We ran r2SCAN+rVV10 with HSE06 band edges on an Ir dopant on a Mo site in molybdenite (MoS2) (P63/mmc) (growth conditions chosen to minimise the dopant's formation energy, chemical potentials of -0.39 eV (Ir) and -1.77 eV (Mo) referenced to the elements) (remark: not checked against measurements) and found that its defect formation energy ΔH_D,q (q = +1, E_F = E_V) is 2.40 eV, its defect formation energy ΔH_D,q (q = 0, E_F = E_V) is 3.00 eV, its defect formation energy ΔH_D,q (q = -1, E_F = E_V) is 3.86 eV, its defect formation energy ΔH_D,q (q = -2, E_F = E_V) is 5.36 eV and its formation energy for E_F in the middle of the band gap is 3.00 eV.

When a C atom (bonded to 2 H and 2 C; one of 2 alike) of intact adsorbed BuSH on NiAl(110) (clean surface) (adsorbed at an areal density of 1.08/nm²) is calculated with RPBE ΔSCF on r2SCAN+rVV10 geometries (remark: not checked against measurements; the hole is probably overscreened in this small cell), the core-level C 1s binding-energy shift (relative to C bonded to 2 H and 2 C in gaseous BuSH, 1.52 and 1.53 Å from its heavy neighbours, after adding the adsorbate-free surface's work function) is -0.84 eV.

When the reaction F(g) → F(surface) on initially bare CoSi2(111), ending in a Si-Co-Si trilayer, after adsorbing 12.8 F per nm² (1.10 nm^2 surface supercell) is calculated with r2SCAN+rVV10 (remark: not checked against measurements; a rebuilt layer, which a real surface needn't reach), the cumulative average reaction energy up to this coverage, starting from zero is -5.15 eV.

We ran r2SCAN with semicore states on an O atom (bonded to 1 In, 2 Ga and 1 Zn at 1.93 to 2.28 Å) in a-InGaZnO4 cooled at a rate of 3 × 10¹² K/s (defect-free, melt-quenched sample 3) (remark: such values missed their lab check; a learned potential made the glass) and found that its oxygen-17 quadrupolar coupling C_Q is 3.45 MHz.

We ran scalar-relativistic PBE0 on a pair of neutral Zn and Te atoms in vacuum (lowest-lying state found, unrestricted orbitals) (remark: unlike r2SCAN's) and found that its net number of unpaired spins at a separation of 0.4 Å is 2, its net number of unpaired spins at a separation of 0.45 Å is 2 and its net number of unpaired spins at a separation of 0.6 Å is 0.00.

When NH2 adsorbed on bare θ-TaN(0001), ending in Ta (coverage 1.12 per nm², intact) is calculated with r2SCAN+rVV10 (remark: the program warned about an electronic state; the surface is metastable, as it has a lower form; at best metastable, as a reacted form is lower in r2SCAN+rVV10), the surface distortion energy is 0.07 eV, the molecular deformation energy on adsorption is 0.01 eV, the interaction energy of the deformed adsorbate and surface is -4.67 eV, the change in nonlocal dispersion energy on adsorption is -0.19 eV, the change in zero-point vibrational energy on adsorption is 0.13 eV and the maximum harmonic frequency of the adsorbate is 3237 cm-1.

We ran LAK on r2SCAN geometries on F-43m 3C-SiC with P impurities filling 3.7% of the Si sites (N_P = 1.8×10²¹ cm⁻³) (periodically repeated neutral dopants, lattice constants fixed at the undoped r2SCAN values, no SOC) (remark: not checked against measurements) and found that its number of conduction-band electrons per donor is 1.

When HfO2 in the tetragonal P42/nmc phase with 6.25% silicon substitution on the cation sublattice (film constrained in plane to the (001) net of the polar phase, biaxially strained by -3%, own lowest-energy orientation, alloy modeled by one Hf30Si2O64 SQS) is calculated with r2SCAN+rVV10 (remark: the tetragonal cell is distorted, and is tetragonal only on average), the unit-cell volume per cation site is 32.46 Å3 and the mean in-plane stress (tensile positive) is -7.6 GPa.